First-principles data

Ba₂SrO₃ (space group Fddd) by r2SCAN + spin-orbit coupling → r²SCAN bandgap including SOC 2.67 eV
KNaAmF₆ (space group P1̄) by r2SCAN → Am–F nearest-neighbor distance 2.19 Å, Na–F nearest-neighbor distance 2.22 Å, K–F nearest-neighbor distance 2.63 Å